crystal, space group, method, heat of formation [eV per atom]
alpha-cobalt pyrophosphate, -, r²SCAN+U, -2.13
CrCa8Sr23O32, #123, r²SCAN0, -2.94
In3Ti4, #176, DFT (r2SCAN), -0.16
SiN2, Pa-3, DFT (r2SCAN), -0.62